Calculated properties

amorphous Al2O3 with 7.2×10¹⁴ OH/cm², reaction OH* + Hacac → acac* + H2O (Hacac = acetylacetone (enol)), 1.11 nm² surface unit cell, gas-phase pressure of 10 Pa | transition-state theory on optB88-vdW//r2SCAN+rVV10 (remark: r2SCAN+rVV10 missed its lab check on sticking probabilities; one patch of a glass that a learned potential made; other bonds change too; the slab has a lower form) | log10 of the net rate per site in s⁻¹, ignoring competing reactions (150 °C): 3.1 | log10 of the net rate per site in s⁻¹, ignoring competing reactions (250 °C): 4.2 | log10 of the net rate per site in s⁻¹, ignoring competing reactions (350 °C): 3.9 | log10 of the net rate per site in s⁻¹, ignoring competing reactions (450 °C): 3.5
amorphous Si3N4 with 4.3 NH2 and 4.3 NH per nm², reaction N-H* + HfCp(NMe2)3 → N-Hf(C5H5)(NMe2)2* + HNMe2 (HfCp(NMe2)3 = (cyclopentadienyl)tris(dimethylamido)hafnium) at a full inhibitor layer of acetic acid (bound by AcOH + NH2* → C2H3O2* + NH3; 4.3 per nm²), less one molecule per cell,, 1.16 nm² cell, gas at 10 Pa | transition-state theory on rev-vdW-DF2//r2SCAN+rVV10 (remark: not checked against measurements; its edge-sharing tetrahedra may be unusually reactive; one patch of a glass that a learned potential made; the slab has a lower form; with estimated vibrations) | log10 of the net rate per site in s⁻¹, ignoring competing reactions (150 °C): -13.9 | log10 of the net rate per site in s⁻¹, ignoring competing reactions (250 °C): -12.2 | log10 of the net rate per site in s⁻¹, ignoring competing reactions (350 °C): -11.0
clean (0001) surface of ruthenium, reaction [C4H9S]* + MoCl5 → Cl* + [C4H9S]MoCl4 at a full inhibitor layer of butanethiol (bound by BuSH → C4H9S* + ½ H2; 5.7 per nm²), less one molecule per cell,, 1.57 nm² surface unit cell, gas-phase pressure of 10 Pa | transition-state theory on rev-vdW-DF2//r2SCAN+rVV10 (remark: not checked against measurements; from a constrained structure, not a true saddle; the adsorbed precursor is ionized, so this holds only at about one per cell; the separated products may be too high; the top may be a constrained point on the way into the layer; with estimated vibrations) | log10 of the net rate per site in s⁻¹, ignoring competing reactions (250 °C): -2.9 | log10 of the net rate per site in s⁻¹, ignoring competing reactions (400 °C): 0.5 | log10 of the net rate per site in s⁻¹, ignoring competing reactions (550 °C): 1.5
amorphous SiO2 with 4.1 OH per nm², reaction O-H* + SiH3(nBu) → O-SiH2(nBu)* + H2 (SiH3(nBu) = butylsilane), 1.45 nm² cell, gas at 10 Pa | transition-state theory on ωB97M-V//r2SCAN+rVV10 (remark: r2SCAN+rVV10 missed its lab check on sticking probabilities; one patch of a glass that a learned potential made; the slab has a lower form) | log10 of the net rate per site in s⁻¹, ignoring competing reactions (150 °C): -12.7 | log10 of the net rate per site in s⁻¹, ignoring competing reactions (250 °C): -10.7 | log10 of the net rate per site in s⁻¹, ignoring competing reactions (350 °C): -9.3 | log10 of the net rate per site in s⁻¹, ignoring competing reactions (450 °C): -8.2
amorphous HfO2 with 6.7 OH per nm², reaction [C2F3O2]* + HfCl4 → Cl* + [C2F3O2]HfCl3* at a full inhibitor layer of CF3COOH (bound by CF3COOH + OH* → C2O2F3* + H2O; 4.2 per nm²), less one molecule per cell,, 1.19 nm² cell, gas at 10 Pa | transition-state theory on HSE06-D3(BJ)//r2SCAN+rVV10 (remark: not checked against measurements; an unconfirmed saddle; one patch of a glass that a learned potential made; the product can fall back, so it assumes a further step that takes 1 s; with estimated vibrations) | log10 of the net rate per site in s⁻¹, ignoring competing reactions (150 °C): -8.3 | log10 of the net rate per site in s⁻¹, ignoring competing reactions (250 °C): -9.5 | log10 of the net rate per site in s⁻¹, ignoring competing reactions (350 °C): -10.2
bare Mo(110), reaction Ta(NMe2)5 → TaC8H23N4* + C2H6N* + H* (in which further bonds part too; Ta(NMe2)5 = pentakis(dimethylamido)tantalum), 1.12 nm² cell, gas at 10 Pa | transition-state theory on r2SCAN+rVV10 (remark: this method missed its lab check on sticking probabilities; a lower path may exist; other bonds change too; the adsorbed molecule has a nearly broken bond) | log10 of the net rate per site in s⁻¹, ignoring competing reactions (150 °C): 4.1 | log10 of the net rate per site in s⁻¹, ignoring competing reactions (250 °C): 4.1 | log10 of the net rate per site in s⁻¹, ignoring competing reactions (350 °C): 4.0 | log10 of the net rate per site in s⁻¹, ignoring competing reactions (450 °C): 4.0
clean (111) surface of copper, reaction Hf(NO3)4 → HfN4O12* (with its ring open) at a full inhibitor layer of acetylacetone (enol) (bound by Hacac → C5H7O2* + ½ H2; 2.7 per nm²), 1.48 nm² surface unit cell, gas-phase pressure of 10 Pa | transition-state theory on r2SCAN+rVV10 (remark: not checked against measurements; the inhibitors move aside, over an unknown barrier; with estimated vibrations) | log10 of the net rate per site in s⁻¹, ignoring competing reactions (150 °C): 4.1 | log10 of the net rate per site in s⁻¹, ignoring competing reactions (250 °C): 4.0 | log10 of the net rate per site in s⁻¹, ignoring competing reactions (350 °C): 4.0
Cu2O(100) with 5.6 bridging OH/nm² (model of native copper oxide), reaction Hf(NMe2)4 → Hf(NMe2)3* + NMe2* (Hf(NMe2)4 = tetrakis(dimethylamido)hafnium) at a full inhibitor layer of ethanol (bound by EtOH + OH* → C2H5O* + H2O; 5.6 per nm²), less one molecule per cell,, 1.43 nm² surface unit cell, gas-phase pressure of 10 Pa | transition-state theory on optB88-vdW//r2SCAN+rVV10 (remark: not checked against measurements; an unconfirmed saddle; other bonds change too; the product can fall back, so it assumes a further step that takes 1 s; with estimated vibrations) | log10 of the net rate per site in s⁻¹, ignoring competing reactions (150 °C): -25.0 | log10 of the net rate per site in s⁻¹, ignoring competing reactions (250 °C): -24.0 | log10 of the net rate per site in s⁻¹, ignoring competing reactions (350 °C): -23.2
clean (0001) surface of cobalt, reaction MoCp2H2 → C10H11Mo* + H* (by C-H scission; MoCp2H2 = bis(cyclopentadienyl)dihydridomolybdenum), 0.84 nm² surface unit cell, gas-phase pressure of 10 Pa | transition-state theory on rev-vdW-DF2//r2SCAN+rVV10 (remark: this method missed its lab check on sticking probabilities; a higher saddle may lie on the way; assumes that the H is carried off; crowded by its periodic images; the adsorbed molecule has a nearly broken bond; with estimated vibrations) | log10 of the net rate per site in s⁻¹, ignoring competing reactions (150 °C): 4.2 | log10 of the net rate per site in s⁻¹, ignoring competing reactions (250 °C): 4.2 | log10 of the net rate per site in s⁻¹, ignoring competing reactions (350 °C): 4.1 | log10 of the net rate per site in s⁻¹, ignoring competing reactions (450 °C): 4.1
bare TiN(100) slab, reaction RuCp2 → C10H9Ru* + H* (by C-H scission, on the surface's metal atoms; RuCp2 = bis(cyclopentadienyl)ruthenium) at a full inhibitor layer of aniline (bound by aniline → C6H6N* + ½ H2; 4.5 per nm²), 1.78 nm² surface unit cell, gas-phase pressure of 10 Pa | transition-state theory on r2SCAN+rVV10 (remark: not checked against measurements; from a constrained structure, not a true saddle; its electronic state is in doubt; the final products' energy is unknown; with estimated vibrations) | log10 of the net rate per site in s⁻¹, ignoring competing reactions (150 °C): -37.8 | log10 of the net rate per site in s⁻¹, ignoring competing reactions (250 °C): -30.6 | log10 of the net rate per site in s⁻¹, ignoring competing reactions (350 °C): -25.6
OH-terminated a-WO3 (4.1 OH/nm²) as a model for tungsten native oxide, reaction MoCl5 → MoCl4* + Cl* at a full inhibitor layer of butanethiol (bound by BuSH + OH* → C4H9S* + H2O; 4.1 per nm²), less one molecule per cell,, 1.46 nm² surface unit cell, gas-phase pressure of 10 Pa | transition-state theory on r2SCAN+rVV10 (remark: not checked against measurements; a product has no bond to the surface, and might desorb; from a constrained structure, not a true saddle; one patch of a glass that a learned potential made; the product can fall back, so it assumes a further step that takes 1 s; with estimated vibrations) | log10 of the net rate per site in s⁻¹, ignoring competing reactions (250 °C): -3.1 | log10 of the net rate per site in s⁻¹, ignoring competing reactions (400 °C): -5.0 | log10 of the net rate per site in s⁻¹, ignoring competing reactions (550 °C): -6.5
bare NiAl(110), reaction Hf(NMe2)4 → C8H23HfN4* + H* (by C-H scission; Hf(NMe2)4 = tetrakis(dimethylamido)hafnium), 0.92 nm² cell, gas at 10 Pa | transition-state theory on r2SCAN+rVV10 (remark: this method missed its lab check on sticking probabilities; assumes that the H is carried off; crowded by its periodic images; with estimated vibrations) | log10 of the net rate per site in s⁻¹, ignoring competing reactions (150 °C): 3.5 | log10 of the net rate per site in s⁻¹, ignoring competing reactions (250 °C): 4.1 | log10 of the net rate per site in s⁻¹, ignoring competing reactions (350 °C): 4.0 | log10 of the net rate per site in s⁻¹, ignoring competing reactions (450 °C): 3.8
bare W(110), reaction SiMe3(NHSiMe3) → Si2C5H16N* + CH3* (SiMe3(NHSiMe3) = hexamethyldisilazane), 1.13 nm² cell, gas at 10 Pa | transition-state theory on optB88-vdW//r2SCAN+rVV10 (remark: r2SCAN+rVV10 missed its lab check on sticking probabilities; the product can fall back, so it assumes a further step that takes 1 s; with estimated vibrations) | log10 of the net rate per site in s⁻¹, ignoring competing reactions (150 °C): -0.8 | log10 of the net rate per site in s⁻¹, ignoring competing reactions (250 °C): -1.3 | log10 of the net rate per site in s⁻¹, ignoring competing reactions (350 °C): -2.4 | log10 of the net rate per site in s⁻¹, ignoring competing reactions (450 °C): -4.2
model Ru native oxide: disordered RuO2 overlayer on Ru(0001), 3.8 OH per nm², reaction O-[C4H12NSi]* + MoCl5 → O-MoCl4* + [C4H12NSi]Cl at a full inhibitor layer of bis(dimethylamino)dimethylsilane (bound by SiMe2(NMe2)2 + H* → SiC4H12N* + C2H7N; 1.9 per nm²), 1.57 nm² surface unit cell, gas-phase pressure of 10 Pa | transition-state theory on r2SCAN+rVV10 (remark: not checked against measurements; a structure isn't fully relaxed; an upper limit; from a constrained structure, not a true saddle; its electronic state is in doubt; one patch of a glass that a learned potential made; the adsorbed precursor is ionized, so this holds only at about one per cell; the final products' energy is unknown; the true top may be higher; with estimated vibrations) | log10 of the net rate per site in s⁻¹, ignoring competing reactions (250 °C): -16.8 | log10 of the net rate per site in s⁻¹, ignoring competing reactions (400 °C): -13.5 | log10 of the net rate per site in s⁻¹, ignoring competing reactions (550 °C): -11.4
H/Si(110) (1 H on each first-layer Si), reaction AsH3 → AsH2* + H* (opening one of the surface's Si-Si bonds), 1.25 nm² surface unit cell, gas-phase pressure of 10 Pa | transition-state theory on r2SCAN+rVV10 (remark: this method missed its lab check on sticking probabilities; the product can fall back, so it assumes a further step that takes 1 s; with estimated vibrations) | log10 of the net rate per site in s⁻¹, ignoring competing reactions (150 °C): -23.0 | log10 of the net rate per site in s⁻¹, ignoring competing reactions (250 °C): -18.3 | log10 of the net rate per site in s⁻¹, ignoring competing reactions (350 °C): -15.1 | log10 of the net rate per site in s⁻¹, ignoring competing reactions (450 °C): -13.5
wurtzite CoO(0001) with 5.7 bridging OH per nm² (a model of cobalt's native oxide), reaction Ru(tmm)(CO)3 → C7H5O3Ru* + H* (by C-H scission, and then H2O leaves to the gas; Ru(tmm)(CO)3 = tricarbonyl(trimethylenemethane)ruthenium) at a full inhibitor layer of acetylacetone (enol) (bound by Hacac + OH* → C5H7O2* + H2O; 2.8 per nm²), 1.40 nm² cell, gas at 10 Pa | transition-state theory on optB88-vdW//r2SCAN+rVV10 (remark: not checked against measurements; this method nearly closes the oxide's gap; with estimated vibrations) | log10 of the net rate per site in s⁻¹, ignoring competing reactions (150 °C): -21.4 | log10 of the net rate per site in s⁻¹, ignoring competing reactions (250 °C): -16.8 | log10 of the net rate per site in s⁻¹, ignoring competing reactions (350 °C): -13.6